Calculated properties

Q: What does HSE06 give for a free-standing 2D crystal of ordered Mo0.25W0.75Te2 (remark: doubtful: it includes the strain energy of another functional's geometry)?
A: The mixing enthalpy ΔH_mix with respect to MoTe2 and WTe2 in the same 2D structure is -1.055 meV atom⁻¹.